At the r2SCAN+rVV10 level, an isolated slab with 8 metal-atom layers built from bulk ferroelectric Pca21 HfO₂ in the (111) orientation (polar along c, each face carrying 4 H₂O per 45 Å² cell, with 1 H⁺ fewer on the positive face and 1 more on the negative face) (remark: not checked against measurements) shows a cation layer 7–8 spacing change vs. bulk (layer 1 at the positive polar face) of -0.3 %.
At the r2SCAN+rVV10 level, a free-standing (101) film of 8 cation layers cut from polar orthorhombic (Pca21) Hf0.5Zr0.5O2 (polar axis c, Hf and Zr in alternate planes, with 1 × (O replaced by NH) on each face per 37 Å² cell) (remark: not checked against measurements) shows a cation layer 7–8 spacing change vs. bulk (layer 1 at the positive polar face) of -13.6 %.
At the r2SCAN+rVV10 level, a free-standing (011) film of 8 cation layers cut from polar orthorhombic (Pca21) ZrO2 (polar axis c, with 1 H2O taken up on each face per 38 Å² cell) (remark: not checked against measurements; it may have no barrier to the lower form; only metastable) shows a cation layer 7–8 spacing change vs. bulk (layer 1 at the positive polar face) of -11.1 %.